First-principles data

crystal  symmetry  case  theory  computed energy gap [eV]
CuZrP2  P4/nmm, tetragonal  (100) facet, t_film = 5.3 Å  r²SCAN  0.00